DFT results

With r²SCAN+rVV10, we obtain for WB2S4 (P-3m1) a ρ_calc of 5.06 g/cm3, a decomposition energy ΔE_d (compound minus competing phases) of 14 meV atom⁻¹ and an energy of cohesion of 5.42 eV per atom.

With r²SCAN+rVV10, we obtain for WSb2O8 (Pc, No. 7) a formation energy per atom of -1.78 eV per atom.

Calculations on ScBi3S6 (R-3, No. 148) with r²SCAN+rVV10 yield an average volume per atom of 26.0 Å³/atom.

With G0W0 from r²SCAN, we obtain for B2 CoZr a G0W0 quasiparticle lifetime of electrons 2 eV above the Fermi level of 5.8 fs, a G0W0 electron inelastic mean free path at 2 eV of 2.2 nm, a G0W0 electron inelastic mean free path at 5 eV of 1.0 nm, a hot-hole lifetime at 2 eV (G0W0) of 8.3 fs and a hole IMFP at 2 eV (G0W0) of 1.8 nm.

Calculations on Zn3SiAs2Se2 (P-4m2, No. 115) (temperature: 300, grain: 20) with DFT (r2SCAN) yield a max. principal κ_L (300 K, BTE, r2SCAN) of 17.48 W m-1 K-1, an average LTC at 300 K excluding isotope scattering, from r2SCAN Boltzmann transport calculations of 16.50 W m-1 K-1, a four-phonon contribution to the total scattering rate of heat-carrying phonons at 300 K (BTE, r2SCAN) of 12.2 %, a r2SCAN BTE mean free path Λ_50 at 50% thermal conductivity accumulation at 300 K of 164.1 nm, an a-axis lattice thermal conductivity at 300 K (r2SCAN, phonon BTE) of 17.48 W m-1 K-1 and a BTE-calculated b-direction phonon thermal conductivity κ_ph at 300 K in r2SCAN of 17.48 W m-1 K-1.

Calculations on ordered Sr1.5Ca1.5PbO4 (R3m, No. 160) with hybrid DFT (HSE06) yield a calculated direct band gap of 2.43 eV and a calculated E_g^SOC of 1.43 eV.

Experimentally, La2Sn2O7 (Fd-3m) has a band gap of 4.5 eV (pyrochlore). With hybrid DFT (HSE06), we obtain for La2Sn2O7 (Fd-3m) a calculated direct band gap of 4.40 eV.

With DFT (r2SCAN), we obtain for Cs2Rb8Cr11Te16 (Cm) (temperature: 300) (remark: without scattering by spins) a max. principal κ_L (300 K, BTE, r2SCAN) of 0.35 W m-1 K-1, an average LTC at 300 K excluding isotope scattering, from r2SCAN Boltzmann transport calculations of 0.28 W m-1 K-1, an a-axis lattice thermal conductivity at 300 K (r2SCAN, phonon BTE) of 0.35 W m-1 K-1, a BTE-calculated b-direction phonon thermal conductivity κ_ph at 300 K in r2SCAN of 0.17 W m-1 K-1 and a κ_L,c(300 K) from DFT (r2SCAN) + phonon BTE of 0.30 W m-1 K-1.

Calculations on LaScSe3 (Pnma) with DFT (r2SCAN) yield a formation energy per atom of -2.18 eV per atom.

With linear response in r²SCAN, we obtain for Ni3CoSi8 (Pm-3m, No. 221) an electron-phonon interaction constant λ of 0.16.

With r²SCAN+rVV10, we obtain for Sn2GeTe3 (P3m1, No. 156) a ρ_calc of 6.33 g/cm3, a decomposition energy ΔE_d (compound minus competing phases) of 20 meV atom⁻¹ and an energy of cohesion of 3.28 eV per atom.

Calculations on SnNiLi2O4 (P4122, No. 91) with r²SCAN+U yield an average volume per atom of 9.8 Å³/atom.

Calculations on GeSi2O6 (P43212, No. 96) with hybrid DFT (HSE06) yield a calculated band-gap energy of 6.71 eV.

With DFT (r2SCAN), we obtain for TaHg4Bi2F12 (P1, No. 1) a formation energy per atom of -2.33 eV per atom.

Measurements on GeI2 (P-3m1) find a formation enthalpy of -88.002 kJ/mol (298 K). With rev-vdW-DF2, we obtain for GeI2 (R-3m, No. 166) a formation energy per atom of -0.34 eV per atom.

Calculations on ZrNH (P21/m, No. 11) with DFT (r2SCAN) yield a magnetic moment per atom of 0.00 μB per atom.